With r²SCAN+rVV10, we obtain for an unsupported 6-cation-layer Hf0.5Zr0.5O2 (001) slab cleaved from the monoclinic P21/c phase (ordered in alternate Hf and Zr planes, both in-plane lattice constants strained by -3%, zero adsorbate coverage) (remark: this method missed its lab check) a change from the bulk in the spacing between cation layers 1 and 2 (counted from the face with the higher vacuum level) of 0.8 %, a change from the bulk in the spacing between cation layers 2 and 3 (counted from the face with the higher vacuum level) of 0.4 %, a change from the bulk in the spacing between cation layers 3 and 4 (counted from the face with the higher vacuum level) of 0.2 %, a change from the bulk in the spacing between cation layers 4 and 5 (counted from the face with the higher vacuum level) of 0.3 % and a change from the bulk in the spacing between cation layers 5 and 6 (counted from the face with the higher vacuum level) of 0.5 %.
With HSE06-D3(BJ)//r²SCAN+rVV10, we obtain for the etch step H2O2(g) → H2O (near the surface, with no covalent bond to it) + O (on its neighbour Si and the site's own Si), with the surface's Si-Si (the named bond) parted (the first reaction of H2O2 near the Si-Si back bond of (*Si)2(*SiH)SiF) on Si(100)-(2×1):H with one H on each dimer atom (A = 1.18 nm² per surface cell) (remark: r2SCAN+rVV10 missed its lab check on barriers; another bond may react more easily) an activation barrier (from the adsorbed state) of 0.97 eV, a transition-state energy (relative to the separated reactants) of 0.62 eV, a reverse barrier of 5.76 eV and an overall barrier (largest rise from any state to a later one) of 0.97 eV.